Computed values

bare amorphous InGaZnO4, surface O atom (bonded to Ga, and to B of the adsorbate; 0.5 Å above the adsorbate-free surface's top heavy atom) beside reacted BCl3 (split into BCl2 (on O and Zn) and Cl (on Ga)), coverage 0.86 per nm² by r²SCAN ΔSCF on r²SCAN+rVV10 geometries (remark: its lab check passed, but had no case like this; one small patch, and a learned potential made the glass; other products may be lower) -> O 1s binding energy (referenced to the vacuum level of the adsorbate-free surface, calibrated to one measured line) 537.78 eV, O 1s binding energy shift relative to the substrate peak 1.74 eV, initial-state contribution to the substrate-referenced oxygen 1s binding-energy shift 0.58 eV, core-hole screening contribution to the O 1s BE shift relative to the substrate signal 1.16 eV
α-cristobalite SiO₂(101) surface with 4.9 single silanol groups per nm², surface O atom (bonded to Si, and to Al of the adsorbate; 0.3 Å below the adsorbate-free surface's top heavy atom) beside the adsorbed product of the step O-AlMe2* + H2O → O-AlMe(OH)* + CH4 (earlier: AlMe3 monomer binds at O-H and loses Me as CH4), adsorbed at a surface density of 0.61 × 10¹⁴ per cm² by PBEsol ΔSCF on r²SCAN+rVV10 geometries (remark: its lab check passed, but had no case like this; the product may have lower forms) -> O 1s binding energy (referenced to the vacuum level of the adsorbate-free surface, calibrated to one measured line) 536.81 eV, O 1s binding energy shift relative to the substrate peak -1.13 eV
clean Cu(111), O atom (in CO; bonded to C) of reacted COS (split into CO (on Cu) and S (on Cu)), adsorbed at a surface density of 1.14 × 10¹⁴ per cm² by PBEsol ΔSCF on r²SCAN+rVV10 geometries (remark: its lab check passed, but had no case like this; other products may be lower) -> O 1s core-electron binding energy (CEBE) from EF on a scale anchored to one measured line 531.49 eV
clean (0001)-oriented α-Al₂O₃ surface, surface O atom (bonded to 3 Al, and to B of the adsorbate; 0.1 Å above the adsorbate-free surface's top heavy atom) beside intact adsorbed BF3, adsorbed at a surface density of 0.73 × 10¹⁴ per cm² by PBEsol ΔSCF on r²SCAN+rVV10 geometries (remark: its lab check passed, but had no case like this; partly dissociated, with a bond stretched by over 18%) -> O 1s binding energy (referenced to the vacuum level of the adsorbate-free surface, calibrated to one measured line) 537.32 eV, O 1s binding energy shift relative to the substrate peak 1.85 eV
clean Pt(111), O atom (in C9H9O3Ru; bonded to C; O-C 1.15 Å) of the adsorbed product of the step Ru(dmbd)(CO)3 → C9H9O3Ru* + H* (Ru(dmbd)(CO)3 dissociates at a C-H bond of one of the diene's methyls; dmbd = 2,3-dimethylbutadiene), adsorbed at a surface density of 0.94 × 10¹⁴ per cm² by r²SCAN ΔSCF on r²SCAN+rVV10 geometries (remark: its lab check passed, but had no case like this; the program warned about the relaxation's electronic state; the product may have lower forms; a charge-transfer final state, so the main line may lie higher) -> O 1s core-electron binding energy (CEBE) from EF on a scale anchored to one measured line 532.75 eV
Ru(0001)-(2×2) with 0.25 ML of O in hcp sites, surface O atom (bonded to 3 Ru, and to Sn of the adsorbate; level with the adsorbate-free surface's top heavy atom) beside reacted SnCl4 (split into Cl3Sn (on O and Ru) and Cl (on Ru)), adsorbed at a surface density of 0.99 × 10¹⁴ per cm² by RPBE ΔSCF on r²SCAN+rVV10 geometries (remark: its lab check passed, but had no case like this; other products may be lower) -> O 1s core-electron binding energy (CEBE) from EF on a scale anchored to one measured line 530.89 eV
amorphous HfO₂ surface at a coverage of 6.7 OH per nm², surface O atom (bonded to H, and to C of the adsorbate; donating an H bond to O; 0.5 Å above the adsorbate-free surface's top heavy atom) beside reacted CO2 (turned into CHO3 (with OH from the slab, on Hf)), adsorbed at a surface density of 0.84 × 10¹⁴ per cm² by r²SCAN ΔSCF on r²SCAN+rVV10 geometries (remark: its lab check passed, but had no case like this; one small patch, and a learned potential made the glass; other products may be lower) -> O 1s binding energy (referenced to the vacuum level of the adsorbate-free surface, calibrated to one measured line) 537.30 eV, O 1s binding energy shift relative to the substrate peak 2.96 eV, initial-state contribution to the substrate-referenced oxygen 1s binding-energy shift 1.25 eV, core-hole screening contribution to the O 1s BE shift relative to the substrate signal 1.71 eV
bare RuAl(110) surface, O atom (in C4O4W; bonded to C, and to Ru of the surface; O-C 1.19 Å, O-surface Ru 2.29 Å) of reacted W(CO)6 (split into C4O4W (on Al and Ru) and 2 × CO (on Ru)), adsorbed at a surface density of 1.00 × 10¹⁴ per cm² by r²SCAN ΔSCF on r²SCAN+rVV10 geometries (remark: its lab check passed, but had no case like this; other products may be lower) -> O 1s core-electron binding energy (CEBE) from EF on a scale anchored to one measured line 531.66 eV
(0001) face of hexagonal-phase La₂O₃ after hydroxylation, with OH at an areal density of 10.0 nm⁻², surface O atom (bonded to 6 La; 3.2 Å below the surface's top heavy atom; one of 2 alike) by PBEsol ΔSCF on r²SCAN+rVV10 geometries (remark: its lab check passed, but had no case like this; one of several forms of this termination; the surface is metastable, as it has a lower form; a little less sure, as it converged slowly) -> O 1s BE (vs. E_vac, one-point calibration to experiment) 532.09 eV
pristine (-111) facet of m-ZrO₂, O atom (bonded to H and C, and to Zr of the surface) of intact adsorbed acetic acid, adsorbed at a surface density of 0.75 × 10¹⁴ per cm² by HSE06 ΔSCF on r²SCAN+rVV10 geometries (remark: its lab check passed, but had no case like this; at best metastable, as a reacted form is lower) -> O 1s binding energy (referenced to the vacuum level of the adsorbate-free surface, calibrated to one measured line) 538.43 eV, O 1s binding energy shift relative to the substrate peak 3.25 eV
gaseous ruthenium tetroxide (RuO4), O atom (bonded to Ru; one of 4 alike), isolated gas-phase molecule by RPBE ΔSCF on r²SCAN+rVV10 geometries (remark: its lab check passed, but lacked some of these elements) -> O 1s BE (vs. E_vac, one-point calibration to experiment) 539.15 eV, O 1s CLS relative to O coordinated to 2 H in an isolated H₂O molecule -0.75 eV
gaseous pentacarbonyliron (Fe(CO)5), O atom (bonded to C; the lower in binding energy of 2 such; one of 3 alike), isolated molecule by RPBE ΔSCF on r²SCAN+rVV10 geometries -> O 1s BE (vs. E_vac, one-point calibration to experiment) 539.69 eV, O 1s CLS relative to O coordinated to 2 H in an isolated H₂O molecule -0.21 eV